Calculations on pyrochlore Tl2Mn2O7 with r2SCAN+U shifted to the HSE06 gap yield a direct absorption at 589 nm of 1.3 per μm and an efficiency of an ideal solar cell 0.5 μm thick by direct absorption of 11.7 %.
With r2SCAN shifted to the HSE06 gap, we obtain for ZrPtPb intermetallic (F-43m, #216) a direct absorption at 589 nm of 3.2 per μm and an efficiency of an ideal solar cell 0.5 μm thick by direct absorption of 9.6 %.
With r2SCAN+rVV10 shifted to the HSE06 gap, we obtain for cadmium manganese sulfide (Cd3MnS4) (P-43m, #215) a direct absorption at 589 nm of 0.00 per μm and an efficiency of an ideal solar cell 0.5 μm thick by direct absorption of 14.2 %.
With r2SCAN+rVV10 shifted to the HSE06 gap, we obtain for double perovskite Cs2AgAsBr6 a direct absorption at 589 nm of 0.00 per μm and an efficiency of an ideal solar cell 0.5 μm thick by direct absorption of 4.5 %.
Calculations on calcium bismuth oxide (Ca2BiO4) (Fd-3m, #227) with r2SCAN shifted to the HSE06 gap yield a direct absorption at 589 nm of 0.62 per μm and an efficiency of an ideal solar cell 0.5 μm thick by direct absorption of 19.7 %.
With r2SCAN shifted to the HSE06 gap, we obtain for rock-salt lutetium(III) nitride a direct absorption at 589 nm of 20 per μm and an efficiency of an ideal solar cell 0.5 μm thick by direct absorption of 13.1 %.
Calculations on silver(III) fluoride (Im-3, #204) with r2SCAN shifted to the HSE06 gap yield a direct absorption at 589 nm of 0.00 per μm and an efficiency of an ideal solar cell 0.5 μm thick by direct absorption of 13.4 %.
Calculations on yttrium gold antimonide (Y3Au3Sb4) (I-43d, #220) with r2SCAN shifted to the HSE06 gap yield a direct absorption at 589 nm of 74 per μm and an efficiency of an ideal solar cell 0.5 μm thick by direct absorption of 24.2 %.